When a sheet of NbS2 is calculated with GFN1-xTB (tight binding) (remark: without LO-TO splitting), the top optical phonon is 349 cm⁻¹.
We ran DFT-PBEsol on ordered Hg₀.₅Zn₀.₅Se₀.₅Te₀.₅ [P3m1, No. 156] (biaxial ε∥ = +1.5%, (112̄0) plane) (remark: without LO-TO splitting) and found that its top optical phonon is 197 cm⁻¹.